Simulation summary

1. Ge$_{2}$LaRu$_{2}$Zn (P4mm): GGA-PBEsol C$_{33}$ 126.5 GPa, C$_{44}$ 1.39 GPa, free-carrier plasma energy averaged over all directions 2.804 eV, basal-plane Drude plasma energy ħω_p 2.873 eV, c-axis Drude plasma frequency 2.663 eV, direction-averaged ρλ 24.07 10⁻¹⁶ Ω m²
2. cubic dicalcium stannide (Fm-3m), ε_[001] = -1%, uniaxial: HSE calculated band-gap energy 1.02 eV; vs lab value: unstrained Ca2Sn (Pnma): band gap 0.9 eV (298 K)
3. Hf$_{2}$HgPt$_{2}$Zn (P-1): MACE-MPA-0 (machine-learned potential) highest zone-center phonon frequency of the computed cell 201.4 cm⁻¹
4. As$_{2}$Ba$_{3}$O$_{8}$ (R-3m): AK13 calculated minimum vertical band gap 6.005 eV
5. ordered Sc$_{0.5}$Al$_{0.5}$N (R-3m), 7.5 GPa: r²SCAN unit-cell edge length a 3.009 Å, length of lattice vector c 14.63 Å, calculated density 4.340 g cm⁻³, mean distance to the closest neighbouring atom 2.094 Å, shortest N–neighbor distance in the first coordination shell 2.064 Å, longest N bond length in the first coordination shell 2.184 Å
6. Sb$_{3}$ScSe$_{2}$Te$_{4}$ (R3m): r2SCAN+D3(BJ) lowest zone-centre optic mode frequency (negative when imaginary) 17.87 cm⁻¹
7. PdSnSb (F-43m), on the lattice of NiSnSb: sX-LDA electronic DOS in a window of about ±0.2 eV centered on the Fermi energy 0.496 states/eV per atom, ⟨v$_{F}$⟩ 8.499 10⁵ m/s
8. Sc2NiAg (P4/mmm): PET-OMat-S (machine-learned potential) atomic volume 18.1 Å³ per atom
9. monoclinic hafnium molybdate (C2/c), +2% equibiaxial strain in (001): r²SCAN ε$_{s}$ 13.6
10. CdI2-type nickel(IV) oxide: LDA+U (remark: doubtful: it relaxed to a cell whose proportions differ from the given one's by over 8%; without LO-TO splitting) highest optical phonon frequency at Γ 696 cm⁻¹
11. Cd$_{2}$O$_{4}$Ti (C2/m): r²SCAN atomic volume 12.0 Å³ per atom
12. InAl3PAs3 (Pmm2), at 8 GPa: PET-OMat-S (machine-learned potential) atomic volume 21.9 Å³ per atom